Calculated properties

gas-phase ligand exchange WH2Cp2 + SiH3N(CH3)2 → WH(N(CH3)2)Cp2 + SiH4 | r²SCAN-D4//ωB97X-D3(BJ) (remark: not checked against measurements; part of the path wasn't followed, so the barrier may be higher) | activation enthalpy at 298 K (from separated reactants, singlet path): 217.1 kJ/mol
amorphous In-Zn-O with In:Zn = 1:2, H atom (neighbours In at 1.87 Å (which has 4 O), Zn at 1.93 Å (4 O); nearest O at 2.61 and 2.73 Å) at an O vacancy holding two H (charge 0; as two H on metals; the missing O was bonded to 2 In and 2 Zn; nearest metals In at 2.1 Å, Zn at 2.2 Å, Zn at 2.4 Å, In at 2.8 Å and Zn at 3.0 Å) | LAK on r²SCAN geometries (remark: such values missed their lab check, which had only other elements; a learned potential made the glass; includes a lasting rearrangement of the glass) | quadrupole coupling C_Q of ²H: 0.049 MHz | field-gradient asymmetry η: 0.08
t-phase Hf₀.₅Zr₀.₅O₂ (space group P42/nmc) with 3.12 cation% Al and 3.12 cation% P, stress-free, one quasi-random Hf15Zr15AlPO64 cell | DFT-HSE06 (remark: not checked against measurements; the tetragonal cell is distorted, and is tetragonal only on average) | calculated band gap (counting any defect levels): 5.83 eV
β-Si₃N₄ in P6₃/m, niobium substitutional on silicon, charge 0, spin 1/2, about Cs symmetry, nucleus: Si with 4 N at 1.69 to 1.77 Å, 2.97 Å from the atom with the most spin | r²SCAN on HSE06 geometries (remark: the isotropic part lacks core polarization) | isotropic ²⁹Si hyperfine coupling a: -44.8 MHz | axial ²⁹Si hyperfine coupling b (A∥ = a + 2b): -1.53 MHz
fluorinated α-Al2O3(0001), with 15.3 F per nm², reaction Al* + 3 F* + 3 Hacnac(g) → Al vacancy + Al(acnac)3(g) + 3 HF(g) (acnac = 4-iminopent-2-en-2-olate) at a top Al atom (originally bonded to 3 O and 3 F), 1.37 nm² cell | HSE06-D3(BJ)//r²SCAN+rVV10 (remark: r2SCAN+rVV10 missed its lab check on which materials etch) | overall reaction energy per atom removed: 4.15 eV
H₃PO₄ attack on a WO₂(OH)-OWO₂OH cluster representing WO₃ with W–O bond rupture in aqueous medium, 6 further explicit waters, etchant at 1 mol/L, a path on which the metal first binds the new group | ωB97M-V/SMD//B3LYP-D4 (remark: this method missed its lab check; includes the metal's uptake of water; the metal may hold too few waters; forms with a further bridge, which can be much lower, were left out) | Gibbs energy of the reactant complex relative to the separated reactants (25 °C): -55.5 kJ/mol | Gibbs energy of the first transition state relative to the separated reactants (W-O forms, 25 °C): -30.4 kJ/mol | Gibbs energy of the intermediate relative to the separated reactants (with the bond whole and a new group other than water on the metal, 25 °C): -61.2 kJ/mol | Gibbs energy of the product complex relative to the separated reactants (25 °C): -51.9 kJ/mol
a C dangling bond (backed by three Si) near the interface of SiO2 on the polar faces of 4H-SiC, 0.8 Å into the 4H-SiC from interface 2, the C face, (000-1), of 4H-SiC against SiO2, total charge 0, reaction: C-H + HCl → C-Cl + H2 | DFT-HSE06 (remark: one path at one site in one model; the products have a lower arrangement; not checked against measurements) | energy of the final state relative to the neutral passivated site alone and HCl in the gas: 5.13 eV
the transition state of the gas-phase protolysis WO2Cl2 + HBr → WO2BrCl + HCl, singlet path | ωB97X-D3(BJ) | H-Cl distance (forming bond): 1.63 Å | H-Cl Mayer bond order (forming bond): 0.37